DFT results

Mo (No. 229), ordered substitutional alloy with Ti occupying 1/16 of the Mo sites, Mo15Ti (Pm-3m), neutral cell, [100] uniaxial tension with lateral and shear stresses relaxed by r2SCAN => bond length d of the most stretched Mo–Mo pair at a tensile strain of 12.5% 3.576 angstrom, bond length d of the most stretched Mo–Mo pair at a tensile strain of 15% 3.672 angstrom, bond length d of the most stretched Mo–Mo pair at a tensile strain of 17.5% 3.754 angstrom